Calculated properties

Compound, Case, Method, Remark, net Ru loading per cycle at T = 200 °C [atoms/nm²]
"Ru deposition on an Ru(0001) substrate by thermal ALD with sequential exposures to Ru(1,3-C6H8)(CO)3 and HCHO", "doses: 10 Pa for 2 s then 100 Pa for 10 s, with 5 s purges, chd: 1,3-cyclohexadiene", a mean-field microkinetic model on rev-vdW-DF2 (worse than guessing on published processes), "this model missed its lab check; the model has no sink for the precursor's carbon, so any that stays limits growth; by-products leave only because the model's crowding weakens their binding; unlimited, CVD-like growth from an endless supply of gas, with solid C favoured; not yet steady", 630